{"formula": "Ti3AlC(001)/m-HfO2(001)/Ti3AlC(001) stack", "case": "Al atom (bonded to 1 O at 1.86 Å and 6 Ti at 2.73 to 3.18 Å; 2.8 Å from the defect's centre; in the electrode's outer plane) at Si on Ti's site (in the electrode's outer plane) in a stack", "xc": "r2SCAN", "remark": "one small model of the interface; atoms move off their sites; the stack's own moments are left out", "Bader charge of Al (ground state) [e]": 0.04}